A Taᵢ center in alpha-Al₂O₃ (R-3c) (charge -1, spin 1, about C1 symmetry, nucleus: O with 3 Al at 1.86 to 1.94 Å and 1 Ta at 2.14 Å, 2.14 Å from the atom with the most spin) was studied in HSE (remark: this charge is never the stable one; the ground state is unsure), where its local p-channel spin population (PAW-sphere projection) equals 0.036 electrons. The N_O-N_O associate in ferroelectric orthorhombic HfO₂ (charge +1, spin 1/2, on the O site with 3 Hf at a mean 2.10 Å and the O site with 3 Hf at a mean 2.10 Å, about C1 symmetry, nucleus: O with 4 Hf at 2.10 to 2.31 Å, 2.52 Å from the atom with the most spin) was studied in HSE (remark: the electron may be partly the host's own), where its local p-channel spin population (PAW-sphere projection) equals 0.005 electrons.